We ran optPBE-vdW on a Co-on-Ni substitution (Co_Ni) in ScRhNiZn (F4̄3m) (site fraction 1/8) (remark: doubtful) and found that its electronic density of states near the Fermi level (within about 0.4 eV) is 0.407 states/eV per atom.
When a Cu-on-Au substitution (Cu_Au) in Pd₂AuZn (P4/mmm) (site fraction 1/8) is calculated with r²SCAN+SOC, the electronic density of states near the Fermi level (within about 0.4 eV) is 0.258 states/eV per atom.
When a neutral vacancy on the Ru sublattice (V_Ru) in Nb₂RuIr₉ (P4/mmm) (supercell of 48 atoms) is calculated with r²SCAN+SOC, the electronic density of states near the Fermi level (within about 0.4 eV) is 0.664 states/eV per atom.
We ran rVV10 on TiPtS₃Te (Cm) and found that its electronic density of states near the Fermi level (within about 0.4 eV) is 0.198 states/eV per atom, its Voigt–Reuss–Hill shear modulus is 22.96 GPa, its VRH Young's modulus is 58.07 GPa and its ν_H is 0.265.
We ran OFR2 on ScTi₃ (P6₃/mmc) and found that its electronic density of states near the Fermi level (within about 0.4 eV) is 1.223 states/eV per atom.
We ran DFT-LDA on a neutral Sn interstitial in Zr5AlSn3 (P63/mcm) (36-atom cell) and found that its electronic density of states near the Fermi level (within about 0.4 eV) is 0.607 states/eV per atom.
We ran DFT (PBEsol) on CuAl₂O₄ (Fddd) and found that its electronic density of states near the Fermi level (within about 0.4 eV) is 0.485 states/eV per atom, its spin polarisation in the vicinity of the Fermi level is -70.14 % and its maximum atom-resolved spin moment is 0.632 μ_B.
We ran DFT (PBEsol) on a neutral Zr interstitial in ZrIrIn5 (P4/mmm) (28-atom cell) and found that its electronic density of states near the Fermi level (within about 0.4 eV) is 0.466 states/eV per atom.
When a Sn-on-As substitution (Sn_As) (next to 1 Ga and 3 In) in In₅GaN₄As₂ (P1) (site fraction 1/4) is calculated with DFT-LDA, the electronic density of states near the Fermi level (within about 0.4 eV) is 0.100 states/eV per atom.
We ran HSE06 hybrid DFT on a Cr-on-vanadium substitution (Cr_V) in Hf₂VTe₆ (P1̄) (site fraction 1/4) and found that its electronic density of states near the Fermi level (within about 0.4 eV) is 0.223 states/eV per atom, its spin polarisation in the vicinity of the Fermi level is 15.42 %, its net spin magnetization integrated over the cell is 8.043 μ_B and its maximum atom-resolved spin moment is 3.410 μ_B.
We ran DFT (PBEsol) on Ba₂C₂Br (C2/c) (remark: doubtful: the average over energy may be far from the value at the Fermi level itself, and can even change the other way) and found that its electronic density of states near the Fermi level (within about 0.4 eV) is 0.360 states/eV per atom.
When VCo₃ (Pm3̄m) is calculated with DFT-LDA, the electronic density of states near the Fermi level (within about 0.4 eV) is 1.036 states/eV per atom.
When Al4Zr2C5 (R-3m) is calculated with r²SCAN+rVV10, the electronic density of states near the Fermi level (within about 0.4 eV) is 0.152 states/eV per atom.
We ran BEEF-vdW on Pd₃Au₇ (C2/m) and found that its electronic density of states near the Fermi level (within about 0.4 eV) is 0.378 states/eV per atom.
When a Ge-on-Pt substitution (Ge_Pt) in CaF2-type PtAl₂ (site fraction 1/16) is calculated with SG4, the electronic density of states near the Fermi level (within about 0.4 eV) is 0.365 states/eV per atom.
We ran DFT (PBEsol) on neutral interstitial O (Oᵢ) in La₄SbP₂Se (P2/m) (supercell of 32 atoms) and found that its electronic density of states near the Fermi level (within about 0.4 eV) is 0.225 states/eV per atom.
We ran HISS on a neutral vacancy on the In sublattice (V_In) in SrCa₂In₂Ge (Cmcm) (supercell of 36 atoms) and found that its electronic density of states near the Fermi level (within about 0.4 eV) is 0.343 states/eV per atom.
We ran HSE06 hybrid DFT on a vanadium-on-Si substitution in ε-FeSi-type NiSi (site fraction 1/16) and found that its electronic density of states near the Fermi level (within about 0.4 eV) is 0.270 states/eV per atom.
We ran r2SCAN meta-GGA on an Ag-on-Ge substitution (Ag_Ge) in Mn₃Ge (P6₃/mmc) (Ag doping level: 25%) and found that its electronic density of states near the Fermi level (within about 0.4 eV) is 0.720 states/eV per atom, its spin polarisation in the vicinity of the Fermi level is -47.89 %, its net spin magnetization integrated over the cell is 45.67 μ_B and its maximum atom-resolved spin moment is 3.936 μ_B.
When B20 PtAl (P2₁3) is calculated with HLE17, the electronic density of states near the Fermi level (within about 0.4 eV) is 0.248 states/eV per atom.
When DyNi₂P₂ (I4/mmm) is calculated with DFT (PBEsol) (remark: doubtful), the electronic density of states near the Fermi level (within about 0.4 eV) is 1.456 states/eV per atom.
We ran DFT (PBEsol) on a neutral vacancy on the Ag sublattice (V_Ag) (site 7 of 7) in Ag₁₄GaSn (Amm2) (supercell of 32 atoms) and found that its electronic density of states near the Fermi level (within about 0.4 eV) is 0.289 states/eV per atom.
We ran r2SCAN meta-GGA on a Hf-on-Ti substitution (Hf_Ti) in TiV₅ (C2/m) (site fraction 1/4) and found that its electronic density of states near the Fermi level (within about 0.4 eV) is 1.501 states/eV per atom.
When NbPt₇ (C2/m) is calculated with HSE06 hybrid DFT, the electronic density of states near the Fermi level (within about 0.4 eV) is 0.546 states/eV per atom.
We ran HSE06 hybrid DFT on a neutral Mg vacancy (next to 4 Ga and 5 Mg) in BaMg3Ga2 (P-1) (36-atom cell) and found that its electronic density of states near the Fermi level (within about 0.4 eV) is 0.434 states/eV per atom.
When a Nb substitutional (Nb_Au) in Au (site fraction 1/27) is calculated with r2SCAN meta-GGA, the electronic density of states near the Fermi level (within about 0.4 eV) is 0.451 states/eV per atom.
We ran HSE12 on Hf₂CoAl₈ (P4/mmm) and found that its electronic density of states near the Fermi level (within about 0.4 eV) is 0.265 states/eV per atom.
We ran revTPSS on La₃PSe₂ (P3̄m1) and found that its electronic density of states near the Fermi level (within about 0.4 eV) is 0.509 states/eV per atom.
We ran r2SCAN meta-GGA on a Ni-on-Co substitution (Ni_Co) (6-fold site) in Co₂Al₅ (P6₃/mmc) (site fraction 1/8) and found that its electronic density of states near the Fermi level (within about 0.4 eV) is 0.256 states/eV per atom.
We ran DFT-LDA on an Au-on-Rh substitution (Au_Rh) (site 1 of 2) in Ca₂Rh₄NiB₄ (Fmmm) (site fraction 1/12) and found that its electronic density of states near the Fermi level (within about 0.4 eV) is 0.224 states/eV per atom.
We ran DFT (PBEsol) on a neutral vacancy on the Ca sublattice (V_Ca) in Ca₂Pt₇CuP₃ (I4̄m2) (supercell of 26 atoms) and found that its electronic density of states near the Fermi level (within about 0.4 eV) is 0.476 states/eV per atom.
We ran r2SCAN meta-GGA on a neutral vacancy on the Al sublattice (V_Al) in YGa₆Al (P4/mmm) (supercell of 64 atoms) and found that its electronic density of states near the Fermi level (within about 0.4 eV) is 0.379 states/eV per atom.